At the the study of doping limits (r2SCAN+rVV10, against HSE06's band edges) level, HgEr<sub>2</sub>S<sub>4</sub> in Fd-3m, No. 227 shows a n-type doping limit below the conduction-band bottom of -0.81 eV and a p-type doping limit above the valence-band top of 0.48 eV.